First-principles data

## ordered MoSeTe0.5S0.5, ultrathin sheet
r2SCAN meta-GGA results
remark: doubtful: it includes the strain energy of another functional's geometry
alloy formation energy referenced to the corresponding MoSeTe and MoSeS sheets: 25.00 meV/atom